| Formula | Space group | Theory | Result |
|---|---|---|---|
| Hf5Sn3Se | P63/mcm | r²SCAN | mean net atomic charge of Hf from Bader analysis 1.19 e; mean net atomic charge of Sn from Bader analysis -1.54 e; mean net atomic charge of Se from Bader analysis -1.34 e |
| cubic ScPtZn3 | Pm-3m | r²SCAN | mean net atomic charge of Sc from Bader analysis 1.57 e; mean net atomic charge of Pt from Bader analysis -1.50 e; mean net atomic charge of Zn from Bader analysis -0.02 e |